{"compound": "W2Rh3Zn", "space_group": "P4/mmm", "method": "r2SCAN", "volume [Å³ per atom]": 14.2}
{"compound": "RhPtGe2", "space_group": "P21/m", "method": "r2SCAN", "calculated band gap with spin-orbit coupling [eV]": 0.00}
{"compound": "monoclinic thallium silver thorium telluride Tl2Ag2ThTe4", "space_group": "C2/m, monoclinic", "method": "HSE06", "calculated least direct gap [eV]": 1.39, "calculated band gap with spin-orbit coupling [eV]": 1.28, "calculated least direct gap with spin-orbit coupling [eV]": 1.28}
{"compound": "monoclinic rubidium cerium tin selenide Rb2CeSnSe4", "space_group": "P2/m, monoclinic", "method": "HSE06", "calculated least direct gap [eV]": 0.80, "calculated band gap with spin-orbit coupling [eV]": 0.74, "calculated least direct gap with spin-orbit coupling [eV]": 0.74}